Calculated properties

According to r²SCAN-D4//ωB97X-D3(BJ), the gas-phase dissociative ionization e⁻ + Re(NMe2) → Re + NMe2⁺ (rearranged) + 2 e⁻ (remark: not checked against measurements) has a 0 K thermochemical limit for the reaction of 8.39 eV.
At the PBE0-D3(BJ)//ωB97X-D3(BJ) level, the gas-phase dissociative electron attachment e⁻ + S(OtBu)2 → S(OtBu)⁻ + OtBu (remark: not checked against measurements) shows a 0 K thermochemical limit for the reaction of 1.14 eV.
According to DD-PBE0 on HSE06 geometries, a technetium atom occupying a tin lattice site in cassiterite (tin dioxide) (charge +1, spin 1, about C2h symmetry, nucleus: Sn with 6 O at 2.05 to 2.13 Å, 3.2 Å from the atom with the most spin, mean of 2 alike) (remark: the isotropic part lacks core polarization) has an isotropic ¹¹⁹Sn hyperfine coupling constant A_iso of -304 MHz and an anisotropic part (A∥ − a)/2 of the ¹¹⁹Sn hyperfine interaction of -7.97 MHz.
According to DD-RSH-CAM, gold in an interstitial position in tetragonal Al2SbAs (P-4m2) (chemically ordered alloy) (remark: a lower state may be missing; a further charge may be stable; this method missed its lab check) has a maximum stable charge state of 1 e and a lowest value of q among the stable charge states of -1 e.
According to r²SCAN ΔSCF on r²SCAN+rVV10 geometries, an N atom (in C12H31MoN4, which has no bond to the surface; bonded to 2 C and Mo) of reacted Mo(NtBu)2(NMe2)2 (turned into C12H31MoN4 (with H from the slab, with no bond to the surface)) on Ru(0001), with a full layer of H in fcc hollows (coverage 0.63 per nm²) (remark: its lab check passed, but had no case like this; other products may be lower; a charge-transfer final state, so the main line may lie higher) has a N 1s core-level binding energy (CLBE, Fermi-level reference, aligned to one measured peak) of 398.79 eV.
At the B3LYP-D4/C-PCM with no outer waters level, the aqueous species VCl2(OH)2(H2O)2⁻ (octahedral, spin multiplicity 3) shows a r(V–Cl) of 2.460 Å, a V–O_OH distance of 1.884 Å, a shortest V–O(water) distance of 2.193 Å and a longest V–water bond distance of 2.213 Å.
At the r2SCAN level, an In atom (bonded to 6 O; to 5 O without the defect; 3.14 Å from the defect) at an O vacancy (charge +2; the missing O was bonded to 3 In; nearest metals In at 2.2 Å, In at 2.5 Å, In at 3.1 Å, Ga at 3.5 Å and In at 3.5 Å) in non-crystalline In–Ga–Zn oxide with [In]:[Ga]:[Zn] = 3:1:1 (remark: not checked against measurements; a learned potential made the glass; without the cell's charged background, about 0.2 eV higher per unit of positive charge; with the core hole its sign may differ) shows an initial-state In 1s binding energy relative to the average for indium in the defect-free film of 0.42 eV and an In 1s BE shift (initial state only, same atom, defective minus pristine) of 0.43 eV.
At the r²SCAN+rVV10 level, the band of the antisymmetric C-H stretch of CH3 bonded to C (2 modes per cell) at the reacting site after the step O-MoCl4* + AlEt3 → O-MoEtCl3* + AlEt2Cl (earlier: MoCl5 binds at O-H and loses Cl as HCl) on α-cristobalite SiO2(101) surface with 4.9 single silanol groups per nm² (computational cell 1.6 nm² in area) (remark: the product may have lower forms) shows a mean bond length ⟨r⟩ of the stretching bonds of 1.093 Å and a Cartesian force constant of the bonded pair projected onto the bond axis of 29.8 eV/Å².
According to PBE0-D3(BJ) on r²SCAN+rVV10 geometries, one N2 molecule in non-crystalline MgAl2O4 (at one cell's bottleneck, in a ring of 3 Al, 3 Mg and 6 O atoms, centred 1.55 Å from the nearest atom of the undisturbed glass, closest contact N to Mg 2.11 Å) (remark: not checked against measurements; a learned potential made the glass; bonds of the glass change; a lower path may be missing) has a permeation barrier (highest point on the lowest-barrier path through the glass, relative to the free gas) of 3.92 eV and an activation energy for diffusion, from the most stable site to the top of the easiest path through the glass of 2.90 eV.
At the LAK on r²SCAN geometries level, an In atom (bonded to 4 O and 1 H; to 5 O without the defect; 1.92 Å from the defect) at an O vacancy holding one H (charge -1; as H on metal; the missing O was bonded to 2 In and 2 Zn; nearest metals Zn at 1.8 Å, In at 1.8 Å, Zn at 2.3 Å, In at 2.3 Å and Zn at 3.3 Å) in amorphous indium zinc oxide with an atomic In:Zn ratio of 2:1 (remark: such values missed their lab check, which had only other elements; a learned potential made the glass; the structure isn't a minimum in HSE06; it may ionize in a larger cell; metals trap two of the electrons, and in HSE06 such forms are almost never as stable as charge +1) shows a ¹¹⁵In NQCC (C_Q) of 260 MHz.
According to r2SCAN, vacancy-assisted silver migration in cubic purple plague (Fm-3m) (occupying the Al lattice site, associated with a missing Al atom) (remark: not checked against measurements; activation energies built on it missed their lab check) has an activation energy for migration in three dimensions of 1.04 eV and a maximum saddle-point energy of the dopant-moving jumps, with the lowest dopant–vacancy pair as zero of 0.68 eV.
According to r2SCAN, a Ga atom (neighbours O at 1.91, 1.92, 1.95 and 1.96 Å; H at 1.66 Å; nearest metal Ga at 3.17 Å; 1.66 Å from the defect) at interstitial H (charge -1; as H on metal; nearest metals Ga at 1.7 Å, In at 1.9 Å, Zn at 2.8 Å, Zn at 2.9 Å and Zn at 3.2 Å) in non-crystalline In–Ga–Zn oxide with [In]:[Ga]:[Zn] = 1:1:2 (remark: such values missed their lab check; a learned potential made the glass; usually not the lowest form at this charge) has a C_Q (e²qQ/h) of ⁷¹Ga of -15.4 MHz and an electric field gradient asymmetry parameter of 0.61.
At the r2SCAN level, a missing O atom near the interface of Al-doped HfO2/SiO2 on an Si(001) substrate (0.8 Å into the amorphous SiO2 from interface 2, the first interface of SiO2 with HfO2, total charge 0, reaction: Si-Si + a free H atom → Si• + H-Si, or a bridge of H) (remark: one path at one site in one model; may include a change elsewhere in the stack; not checked against measurements) shows an E_TS relative to the isolated neutral site and a free H atom of 0.01 eV and a final-state energy relative to the neutral site and a free H atom of -0.94 eV.
At the LC-ωPBE-D3(BJ)/SMD//B3LYP-D4 level, the aqueous oxidation of the Si-Ge bond of SiH2-Ge on an edge of a ten-atom cage cut from silicon and capped with H, as on a (100) face, with Si elsewhere (a cluster model of SiGe) by peracetic acid (3 further explicit waters, etchant at 1 mol/L, one-step oxidation) (remark: this method missed its lab check; the change with temperature is unreliable; a structure keeps a stray imaginary mode; ωB97M-V's barriers for Ge and SiGe are far above those from measured etch rates) shows a per-bond log10 TST rate (rate in s⁻¹) for 1 M etchant at T = 80 °C of -8.9.
According to r2SCAN, cleavage through a sheet of Rh on Cu sites in the (100) plane of Cu (Fm-3m) (3.92 Rh per nm² or 1 per 4 primitive cells of the plane, neutral cell, cut between atomic planes 1.79 Å apart, with Rh in the crystal before cleaving) (remark: estimated from the stress that remains) has an elongation along the sheet normal of 0.08 Å.
According to r²SCAN+rVV10, BCl3 adsorbed on fluorinated α-Al2O3(0001), with 5.1 terminal F and 5.1 bridging F per nm² (coverage 0.73 per nm², intact) (remark: at best metastable, as a reacted form is lower in r2SCAN+rVV10) has a surface preparation energy (distortion to the adsorption geometry) of 0.92 eV, a ΔE_def of the adsorbate of 1.10 eV, an interaction energy (E_int) of the distorted fragments, adsorbate and surface of -2.53 eV, a nonlocal dispersion component of E_ads of -0.32 eV, a change in zero-point vibrational energy on adsorption of 0.03 eV and a highest-frequency harmonic mode of the adsorbate of 948 cm-1.
According to LAK on r²SCAN geometries, an O atom (bonded to 1 In and 2 Ga; 3.36 Å from the defect) at interstitial H (charge -1; as a hydroxyl; nearest metals In at 2.6 Å, Ga at 2.6 Å, In at 2.7 Å, Ga at 2.8 Å and In at 2.8 Å) in non-crystalline In–Ga–Zn oxide with [In]:[Ga]:[Zn] = 2:3:1 (remark: such values missed their lab check; a learned potential made the glass; metals trap two of the electrons, and in HSE06 such forms are almost never as stable as charge +1; includes a lasting rearrangement of the glass) has a nuclear quadrupole coupling constant C_Q of ¹⁷O of 4.94 MHz.
At the r²SCAN on HSE06 geometries level, a carbon atom occupying a boron lattice site neighboring a vacant boron site in hexagonal boron nitride (at the measured lattice, charge -1, spin 1/2, about Cs symmetry, nucleus: N with 3 B at 1.44 to 1.50 Å, 2.47 Å from the atom with the most spin) (remark: in a test radical the isotropic part was over 25% off the all-electron value) shows a ¹⁴N Fermi contact hyperfine constant of 9.76 MHz and a nitrogen-14 anisotropic hyperfine parameter (A∥ − a)/2 of 1.39 MHz.
At the rev-vdW-DF2 level, an ordered monolayer of the alcohol C18H38O (R-OH → RO* + ½ H2, R = octadecyl) on clean Co(0001) single-crystal surface (packing density 3.81 molecules/nm², 1 per supercell) (remark: this kind of calculation missed its lab check; such changes were mostly too negative) shows a work function shift ΔΦ on coating of -1.86 eV.
According to r²SCAN+rVV10 on r²SCAN geometries, the recoil ejection of H from the surface of rearranged form of bare monoclinic HfO2(001), then modified (added HCl: 0.9 per nm²) (1.06 nm² slab at 0 K, outermost H launched along the outward normal, 1 bond to substrate O) (remark: not checked against measurements) has an energy to remove a neutral H atom to infinity without relaxation of 5.34 eV.
According to r²SCAN on r²SCAN+rVV10 geometries, a free-standing (10-10) film of 4 cation layers cut from hexagonal (P-3m1) La2O3 (indexed on a 3.9 × 3.9 × 6.1 Å cell, 2×1 cell, with 5 H2O taken up on each face per 48 Å² cell) (remark: the same calculation in r2SCAN+rVV10 missed its lab check) has an E_surf (mean of both faces, relative to the crystal and free H2O at 0 K) of -1.10 J/m².
According to r2SCAN, cleavage along a (001) plane doped with Hf at Mo sites in tetragonal molybdenum disilicide (I4/mmm) (C11b-type structure, Hf coverage 2.44 nm⁻² (1 per 4 in-plane primitive cells), neutral supercell, cut across a 1.33 Å interplanar gap, both faces Si-terminated, Hf on the post-cleavage relaxed surface) has a work function Φ (of the face with Hf) of 4.33 eV.
At the PBEsol on HSE06 geometries level, a lithium atom occupying a magnesium lattice site neighboring a nitrogen atom occupying an oxygen lattice site in magnesium oxide (charge -1, spin 1/2, about C4v symmetry, nucleus: Mg with 5 O at 2.08 to 2.15 Å and 1 N at 2.10 Å, 2.1 Å from the atom with the most spin, mean of 4 alike) (remark: the isotropic part lacks core polarization) shows an isotropic HFCC of magnesium-25 of 3.62 MHz and a ²⁵Mg axial hyperfine parameter b (A∥ = a + 2b) of -0.19 MHz.
At the LAK on r²SCAN geometries level, an O atom (bonded to 4 Zn; 3.71 Å from the defect) at interstitial H (charge -1; as H on metal; nearest metals Zn at 1.6 Å, Zn at 2.4 Å, Zn at 2.4 Å, Zn at 2.7 Å and Zn at 3.2 Å) in amorphous indium zinc oxide with an atomic In:Zn ratio of 1:3 (remark: such values missed their lab check; a learned potential made the glass; usually not the lowest form at this charge; includes a lasting rearrangement of the glass) shows a nuclear quadrupole coupling constant C_Q of ¹⁷O of -2.05 MHz.
At the LAK on r²SCAN geometries level, an O atom (bonded to 1 In, 1 Ga and 2 Zn; 3.00 Å from the defect) at an O vacancy (charge 0; the missing O was bonded to 2 In and 1 Ga; nearest metals Zn at 1.5 Å, Ga at 1.8 Å, In at 2.2 Å, In at 2.4 Å and In at 3.7 Å) in non-crystalline In–Ga–Zn oxide with [In]:[Ga]:[Zn] = 1:2:1 (remark: such values missed their lab check; a learned potential made the glass) shows a nuclear quadrupole coupling constant C_Q of ¹⁷O of 2.98 MHz.
According to optB88-vdW//rev-vdW-DF2, CoH(PF3)4 adsorbed on Si-terminated CoSi2(111) precovered with 2.7 N(CH3)2 per nm² (1.49 nm² cell) (remark: the same calculation in rev-vdW-DF2 missed its lab check on clean surfaces) has an adsorption energy E_ads (negative = bound) of -1.16 eV and a change in adsorption energy relative to the clean surface (positive = weaker binding) of -0.41 eV.
At the HISS level, interstitial-type In defect near the boundary of non-crystalline Al2O3 on non-crystalline InGaZn4O7 (site in a-InGaZn4O7 at 0.7 Å from interface no. 2, coordinated by 5 O in the +3 state and by 5 O in the +1 state) (remark: one site in one model; a metastable level in HSE06; the glass itself may hold the carrier; includes a wider rearrangement of the stack; the defect moves or rebonds away from this site; the same calculation in HSE06 missed its lab check) shows a trap energy E_T − E_V for the +2/+1 transition, with respect to the a-InGaZn4O7 valence band of 3.14 eV.
According to LAK ΔSCF on r²SCAN geometries, a Ga atom (with a share of the trapped electrons; neighbours O at 1.87, 1.93 and 2.10 Å; H at 1.82 Å; nearest metal In at 2.77 Å; 1.59 Å from the defect) at an O vacancy holding one H (charge -1; as H on metal; the missing O was bonded to 2 In and 1 Ga; nearest metals Ga at 1.6 Å, In at 1.7 Å, In at 2.4 Å, Zn at 3.3 Å and Zn at 3.7 Å) in non-crystalline In–Ga–Zn oxide with [In]:[Ga]:[Zn] = 5:1:6 (remark: not checked against measurements; a learned potential made the glass; it may ionize in a larger cell; metals trap two of the electrons, and in HSE06 such forms are almost never as stable as charge +1; without the cell's charged background, about 0.2 eV higher per unit of positive charge) has a Ga 2p core-level binding energy shift relative to the Ga average in the defect-free film of -0.54 eV.
At the HSE06 on HSE06+D3(BJ) geometries level, an added F atom (bonded to 3 Mo at 2.20 Å; 1.9 Å into the monolayer MoS2 from the interface) at an S vacancy with added 2 F (charge 0; 0.8 Å into the monolayer MoS2 from the interface) in a stack of amorphous SiO2 on monolayer MoS2 (remark: one small model of the interface) shows a F IAO charge (ground state) of -0.49 e.
According to binary-encounter-Bethe (BEB) theory on G0W0 levels//ωB97X-D3(BJ), gaseous Mo(CO)4(CNMe) (name: tetracarbonyl(methyl isocyanide)molybdenum) (remark: not checked against measurements) has an electron-impact TICS at 50 eV of 24.0 Å², an electron-impact TICS at 70 eV of 25.9 Å², an electron-impact TICS at 100 eV of 25.7 Å², an electron-impact TICS at 200 eV of 21.1 Å², an electron-impact TICS at 500 eV of 12.8 Å² and an electron-impact TICS at 1000 eV of 7.84 Å².
At the LAK on r²SCAN geometries level, an O atom (bonded to 2 Ga and 2 Zn; 2.96 Å from the defect) at interstitial H (charge +1; as a hydroxyl; nearest metals Zn at 2.3 Å, Zn at 2.4 Å, Zn at 2.5 Å, Zn at 2.6 Å and In at 2.8 Å) in non-crystalline In–Ga–Zn oxide with [In]:[Ga]:[Zn] = 1:3:6 (remark: such values missed their lab check; a learned potential made the glass; includes a lasting rearrangement of the glass) shows a nuclear quadrupole coupling constant C_Q of ¹⁷O of -2.14 MHz.
At the PW6B95-D3(BJ)//ωB97X-D3(BJ) level, BHCl2 + SiH4 → BH2Cl + SiH3Cl (gas-phase ligand exchange) (remark: not checked against measurements) shows a Δ_rH(298 K) of 4.5 kJ/mol.